Formula & Symmetry & Theory & Mixing energy relative to Fe₃Pt and Fe₃Pd in the Pm3̄m structure [meV atom⁻¹] & Isotropic shear modulus μ (Hill approximation) [GPa] & Young's modulus (Voigt–Reuss–Hill average) [GPa] & Γ-point frequency of the computational cell's topmost phonon branch [1/cm] & Poisson's ratio (Voigt–Reuss–Hill average) \\
\hline
Fe₁₂PdPt₃ & Im3̄m, No. 229 & PBEsol & -0.341 & 51.52 & 141.6 & 290.2 & 0.374 \\